Calculated properties

According to r2SCAN+rVV10, the reaction Si-N + HF → Si-F + H-N of one molecule with one Si-N bond in Si-rich a-SiN:H with 13 at.% H (Si52N56H16 model) (at one 1.75 Å bond picked as typical, with the attacked Si bonded to 1 H and 3 N, and the leaving N to 3 Si at angles of 108° and 125° to the bond) (remark: the glass is a bond-switching model; the attacked bond doesn't fully break) has a change in zero-point energy from the isolated gas molecule and empty glass to the transition state of 0.03 eV and a zero-point energy correction to the reaction energy (relative to the free gas and the empty glass) of 0.13 eV.

According to r2SCAN+rVV10, the band of the scissor of NH2 bonded to Si (one mode per cell) at the reacting site after the step N-H* + SiMe3Cl → N-SiMe3* + HCl on β-Si3N4(0001) with 6.0 NH2/nm² and 6.0 NH/nm² (1.5 nm² cell) (remark: such values missed their lab check in r2SCAN+rVV10; the product may have lower forms) has a wave number (harmonic) of 1528 1/cm and a harmonic wavenumber with deuterium substituted for hydrogen of 1139 1/cm.

At the harmonic transition-state theory on optB88-vdW//rev-vdW-DF2 level, the dissociation of Al(iPr-AMD)(CH3)* into Al(CH3)* and iPr-AMD* on the Al/Co-terminated CoAl(110) surface (iPr-amd: N,N'-diisopropylacetamidinate) (remark: the same calculation in rev-vdW-DF2 missed its lab check on barriers) shows a log10 of the rate constant of the forward reaction in s⁻¹ at 200 °C of 4.7, a log10 of the rate constant of the forward reaction in s⁻¹ at 300 °C of 5.8, a log10 of the rate constant of the forward reaction in s⁻¹ at 400 °C of 6.5 and a 300 °C reverse rate constant per site at unit coverages, log10(k/s⁻¹) of 6.8.

At the HSE06 on r2SCAN geometries level, an In atom (bonded to 5 O; 3.83 Å from the defect) at an O vacancy holding one H (charge +1; as H on metal; the missing O was bonded to 1 In, 1 Ga and 1 Zn; nearest metals Ga at 1.7 Å, Zn at 2.1 Å, In at 2.1 Å, In at 3.6 Å and In at 3.8 Å) in amorphous In-Ga-Zn oxide (In:Ga:Zn = 2:1:1) (remark: such values missed their lab check, which had only other elements; a learned potential made the glass) shows a C_Q(¹¹⁵In) of -246 MHz.

According to PBE0-D3(BJ)//ωB97X-D3(BJ), the gas-phase dissociative electron attachment e⁻ + VO(OH)3 → VO(OH)2⁻ + OH (remark: not checked against measurements) has a minimum energy thermochemically required for the reaction at 0 K of 2.63 eV.

According to scalar-relativistic r2SCAN, an isolated Ar⁰–Y⁰ atom pair (lowest electronic state found, positive if the Y end is positive) has an electric dipole moment at an internuclear distance of 0.6 Å of -0.95 D, an electric dipole moment at an internuclear distance of 0.7 Å of 1.37 D, an electric dipole moment at an internuclear distance of 0.8 Å of 1.30 D, an electric dipole moment at an internuclear distance of 0.9 Å of 0.26 D, an electric dipole moment at an internuclear distance of 1 Å of 1.48 D and an electric dipole moment at an internuclear distance of 1.1 Å of 0.75 D.

At the DFT (r2SCAN) level, one added water molecule (whole or as two hydroxyls) in amorphous In-Ga-Zn oxide (In:Ga:Zn = 3:1:2) (at a site beside a void where it rests at charge 0 as two hydroxyls, with O bonded to Zn at 1.97 Å, Zn at 2.04 Å, In at 2.34 Å, and O bonded to Zn at 1.95 Å, Zn at 2.16 Å, In at 2.28 Å, Fermi level at the conduction band minimum, against water vapour) (remark: a learned potential made the glass; not checked against measurements, and a related check on crystals missed; without dispersion; one site in one model) shows an E_form, charge state 0 of -0.75 eV.

At the ωB97M-V//r2SCAN+rVV10 level, HCl adsorbed on hydroxylated rutile SnO2(110), with 4.7 terminal OH and 4.7 bridging OH per nm² (coverage 0.78 per nm², intact) (remark: not checked against measurements; depends on the slab's thickness; at best metastable, as a reacted form is lower in r2SCAN+rVV10) shows an energy of adsorption, negative when adsorption is favorable of -0.40 eV.

At the ωB97M-V/SMD//B3LYP-D4 level, the cleavage of the Si–Si bond in the Si cluster model SiH2(OH)-SiH2OH by aqueous OH⁻ (3 further explicit waters, etchant at 1 mol/L, associative path) (remark: this method missed its lab check; the change with temperature is unreliable) shows a ΔG‡ at 80 °C (maximum rise in G from the reactants or any prior minimum) of 43.4 kJ mol⁻¹ and a decadic logarithm of the Eyring–Polanyi rate per bond in s⁻¹ at 80 °C with etchant at 1 mol dm⁻³ of 6.5.

At the DFT (PBEsol) level, the band of the Si-O stretch of OH bonded to Si (mixed with the motion of the slab's own bonds; bend of OH bonded to Si; 3 modes per cell) at the reacting site after the step Hf-O-H* + HfCl4 → Hf-O-HfCl3* + HCl (earlier: HfCl4 binds at O-H and loses Cl as HCl, then H2O replaces the grafted group's Cl with OH, releasing HCl (three times)) on α-cristobalite SiO2(101) with a single-silanol density of 4.9 nm⁻² (1.6 nm² cell) (remark: such values missed their lab check in r2SCAN+rVV10; the product may have lower forms) shows a harmonic band position averaged over modes with intensities as weights of 960 1/cm.

According to r2SCAN on r2SCAN+rVV10 geometries, the reaction Mg-O + H2O → Mg-OH + H-O of one molecule with one Mg-O bond in MgSiO3 glass (at one 1.99 Å bond picked as typical, with the attacked Mg bonded to 5 O, and the leaving O to 1 Si and 2 Mg at angles of 121° and 145° to the bond) (remark: barely checked against measurements; a learned potential made the glass; other bonds change too; probably about 0.2 eV too low, to judge by coupled cluster on molecules; the search is unsure in glasses with a metal; includes the molecule's move from another atom, where it may react more easily; the attacked bond doesn't fully break; the product is barely a minimum) has a reaction barrier measured from the molecule's most stable state beside the bond of 0.88 eV.

At the r2SCAN+rVV10 level, gaseous AlF(OCH3)2 shows an E(dimer) − 2E(monomer), per dimer of -3.08 eV.